{"compound": "As substituting for Si at the Σ7 (321)[-111] symmetric tilt grain boundary in diamond-cubic Si", "system": "charge state +1, one solute atom per 1.66 nm²", "method": "DFT-PBEsol", "remark": "not checked against measurements; no finite-size charge correction", "segregation energy from a substitutional site in bulk Si (negative if bound) (most stable site) [eV]": -0.28}